Calculated properties

We ran MEAM (force field) on Co7Al (Fm-3m) (+1.5% uniaxial strain along [001]) and found that its strain energy Es is 0.961 meV per atom and its stress along the uniaxial loading direction (positive for tension) is 1.761 GPa.
We ran DFT (r2SCAN) on anatase-type ZrO2 (-1.2% equibiaxial strain in (110)) and found that its strain energy Es is 2.469 meV per atom and its average of the two in-plane principal stresses (tension taken as positive) is -2.153 GPa.
We ran rVV10 on Zr3S2Se4 (R3) (-2% uniaxial deformation along [0001]) and found that its strain energy Es is 1.405 meV per atom and its stress along the uniaxial loading direction (positive for tension) is -0.934 GPa.
We ran PET-MAD-S 1.6+D3(BJ) (machine-learned potential) on SbS2 (C2/m) (-0.5% equibiaxial strain in (001)) and found that its strain energy Es is 0.338 meV per atom and its average of the two in-plane principal stresses (tension taken as positive) is -0.469 GPa.
We ran DFT (LDA) on Sb2Se2Te (R-3m) (-1% uniaxial deformation along [0001]) and found that its strain energy Es is 0.404 meV per atom and its stress along the uniaxial loading direction (positive for tension) is -0.453 GPa.
We ran MACE-MPA-0 (machine-learned potential) on stannite-type SnCdCu2Te4 (+1.6% strain along [001], no Poisson relaxation) and found that its strain energy Es is 1.301 meV per atom and its stress along the uniaxial loading direction (positive for tension) is 0.828 GPa.
We ran rVV10 on Sn2Ge2Se3Te (Pm) (+4.5% uniaxial deformation along [010]) and found that its strain energy Es is 6.514 meV per atom and its stress along the uniaxial loading direction (positive for tension) is 1.619 GPa.
When rock-salt YN (Fm-3m) (+3% strain along [001], no Poisson relaxation) is calculated with DFT-PBEsol, the strain energy Es is 12.08 meV per atom and the stress along the uniaxial loading direction (positive for tension) is 8.724 GPa.
When Mg2CdZnTe4 (P-4m2) (+1% biaxial strain in the (110) plane) is calculated with DFT (r2SCAN), the strain energy Es is 0.893 meV per atom and the average of the two in-plane principal stresses (tension taken as positive) is 0.431 GPa.
We ran DFT (LDA) on ZnYPO (R-3m) (under +2.25% shear between [1-100] and [11-20]) and found that its strain energy Es is 1.564 meV per atom and its shear stress σs is 1.448 GPa.
We ran DFT (LDA) on TlKS3 (Cmc21) (under +2.25% shear between [001] and [010]) and found that its strain energy Es is 0.454 meV per atom and its shear stress σs is 0.270 GPa.
When Al2ZnSe4 (I-42m) (-1% equibiaxial strain in (110)) is calculated with PBEsol+U, the strain energy Es is 1.657 meV per atom and the average of the two in-plane principal stresses (tension taken as positive) is -1.081 GPa.